DFT results

## α-quartz GeO2 (P3121), Hf on Ge's site next to Si on Ge's site, charge +1, spin 1/2, about C1 symmetry, nucleus: Ge with 4 O at 1.73 to 1.74 Å, 4.4 Å from the atom with the most spin
DD-PBE0 on HSE06 geometries results
remark: HSE06, which gave the structure, may spread the hole too far
⁷³Ge quadrupolar coupling constant: 10.5 MHz
Voronoi spin population of the atom: 0.000 electrons